DFT results

[HISS] Sr2ZnCd3Pb2Si2 [C2]: N(E) within ~0.2 eV of EF = 0.323 states/eV per atom
[PET-OMAD-S (machine-learned potential)] fluorite-type SrCl₂ [Fm3̄m, No. 225]: polycrystalline shear modulus in the Voigt-Reuss-Hill approximation = 14.53 GPa, VRH Young's modulus = 38.50 GPa, elastic stiffness c11 = 54.95 GPa, elastic stiffness c12 = 35.21 GPa, elastic stiffness c13 = 19.54 GPa, elastic stiffness c33 = 70.71 GPa; vs lab value: shear modulus 14.34 GPa (fluorite, single crystal, 300 K, isotropic Hill average from single-crystal elastic constants, ultrasonic pulse), C11 70.2 GPa, C12 16.4 GPa
[LDA] AlB2-type ScZn₂, biaxial ε∥ = -3%, (0001) plane (remark: without LO-TO splitting): highest Γ-point phonon frequency = 266 cm⁻¹
[PET-OMAD-S (machine-learned potential)] SnGe₃SeTe₃ [R3m, No. 160]: min. optical phonon freq. at Γ (imag. as negative) = 36.86 cm⁻¹
[r2SCAN] ScYAl₂N₄ [P2/m, No. 10]: directionally averaged hole effective mass (harmonic mean) = 0.472 m_0, polycrystalline shear modulus in the Voigt-Reuss-Hill approximation = 130.3 GPa, VRH Young's modulus = 326.0 GPa, polycrystalline Poisson's ratio ν (Hill average) = 0.251, polycrystalline longitudinal sound velocity = 9.080 km/s
[optB88-vdW] CdCo₂P₂ [I4/mmm, No. 139], +1.5% biaxial strain in (100), no Poisson relaxation: N(E) within ~0.2 eV of EF = 0.734 states/eV per atom, strain energy = 5.915 meV atom⁻¹, mean in-plane stress σ∥ (positive = tensile) = 4.440 GPa
[EAM (force field)] Ti2CuAl5 [P4/mmm]: elastic stiffness c44 = 37.22 GPa, polycrystalline Poisson's ratio ν (Hill average) = 0.294, polycrystalline longitudinal sound velocity = 5.247 km/s, vt (polycrystal) = 2.832 km/s, Debye temperature from elastic constants = 370.6 K
[r2SCAN] HfZr₃W₄N₄ [I4mm, No. 107]: ρ_calc = 12.79 g/cm³, mean nearest-neighbour distance = 2.218 angstrom, length of lattice vector a = 4.552 angstrom, lattice parameter c = 15.59 angstrom, average distance from the W site to its first coordination shell = 2.186 angstrom
[r2SCAN] Ba₂MgF₆ [I4/mmm, No. 139]: total (electronic + ionic) dielectric constant = 12.5
[LAK] CuAl2-type FeGe₂, biaxial ε∥ = +2.4%, (110) plane: net magnetization = 0.66 μB per atom
[HISS] Sc₃C₂ [R3̄m, No. 166], using the Sc₃N₂ cell parameters: computed band gap = 0.00 eV
[r2SCAN] Sc4RhPd3 [P4/mmm]: electrical resistivity at 300 K = 11.8 uOhm cm
[HSE06] La₂ScSn₂ [Immm, No. 71]: N(E) within ~0.2 eV of EF = 0.606 states/eV per atom
[HSE12s] NiPSe₃ [C2/m, No. 12] (remark: not the ground state): net magnetization = 0.40 μB per atom
[PBEsol] BaBSe₃ [P1, No. 1]: ΔEf = -0.87 eV per atom
[PBEsol] HgCd2STe2 [C2]: computed smallest valence-to-conduction band gap at the same k-point = 0.620 eV